First-principles data

[r²SCAN + T-matrix and Boltzmann transport] 4H-SiC, interstitial Pt atom (Pt(i)), 4H, charge q = 0, n_def = 1 × 10²⁰ cm⁻³ (remark: this method missed its lab check): lattice thermal conductivity perpendicular to the c axis at 300 K = 95.2 W m-1 K-1, lattice thermal conductivity along the c axis at 300 K = 95.6 W m-1 K-1